Computed values

crystal	case	theory	remark	result
slab model of the cubic ZrO2 (100) surface (Fm-3m, free-standing, 8 cation layers)	clean slab with symmetry constraints	PBEsol on r²SCAN+rVV10 geometries	not checked against measurements; keeps its phase only while its symmetry is held	γ_surf (mean of both faces) 2.25 J m⁻²; energy above the bulk monoclinic (P21/c) polymorph 596.5 meV per cation; abs(E_vac(top face) − E_vac(bottom face)) 0.00 eV
a free-standing (010) film of 6 cation layers cut from monoclinic (P21/c) Hf0.5Zr0.5O2	Hf and Zr in alternate planes, with 1 × (O replaced by 2 Cl) on each face per 27 Å² cell	LDA on r²SCAN+rVV10 geometries	not checked against measurements	γ_surf (mean of both faces, relative to the crystal and free HCl and H2O at 0 K) 1.08 J m⁻²; ΔE vs. bulk m-phase (P21/c) and free HCl and H2O at 0 K 298.8 meV per cation; total-energy change per oxygen atom of the bare film replaced by 2 Cl, with uptake of HCl and release of H2O (exothermic if negative) -0.938 eV; abs(E_vac(top face) − E_vac(bottom face)) 0.35 eV
a free-standing (111) film of 6 cation layers cut from polar orthorhombic (Pca21) HfO2	polar axis c, 1×2 cell, with 2 × (OH⁻ added on the positive face and H⁺ added on the negative face) per 90 Å² cell	PBEsol on r²SCAN+rVV10 geometries	not checked against measurements	γ_surf (mean of both faces, relative to the crystal and free H2O at 0 K) 0.99 J m⁻²; E_form from bulk monoclinic P21/c and free molecular H2O at 0 K 292.5 meV per cation; polymorph energy of the bulk from which the slab was cut, measured from the monoclinic (P21/c) bulk 60.0 meV per cation; H2O adsorption energy per pair of charges placed on the faces, relative to the clean slab (negative if exothermic) -2.598 eV
isolated slab of 10 cation layers cleaved from bulk rutile TiO2 (P42/mnm) along the (101) plane	uncovered surfaces	LDA on r²SCAN+rVV10 geometries	not checked against measurements	γ_surf (mean of both faces) 1.37 J m⁻²; abs(E_vac(top face) − E_vac(bottom face)) 0.00 eV